tetragonal RhPt₅ (P4/mmm, #123) | r2SCAN | electronic DOS in a window of about ±0.4 eV centered on the Fermi energy: 1.491 states/eV per atom
tetragonal NbVCl₆ (I4/mmm, #139) | OFR2 (remark: not the ground state) | electronic DOS in a window of about ±0.4 eV centered on the Fermi energy: 0.494 states/eV per atom | largest local spin magnetic moment μ_spin: 2.244 μB